DD-PBE0 on HSE06 geometries predicts that a C(i) center in β-Si3N4 [#176] (charge -1, spin 1/2, about Cs symmetry, nucleus: N with 1 C at 1.47 Å and 1 Si at 1.90 Å, part of the defect and with the most spin) has a ¹⁴N isotropic hyperfine coupling constant of 25.6 MHz, a dipolar hyperfine coupling T of ¹⁴N (A∥ = A_iso + 2T) of 39.6 MHz, a ¹⁴N NQCC of -5.22 MHz and a spin density integrated over the atom's Voronoi cell of 0.805 electrons. LDA predicts that MgO in the rock-salt structure ((001) layer biaxially strained by -1%, I4/mmm space group) (remark: not checked against measurements) has a computed Eg of 5.17 eV.